* SrNaAsS4 (Ama2, no. 40): r²SCAN+rVV10 magnetization M 0.00 μB per atom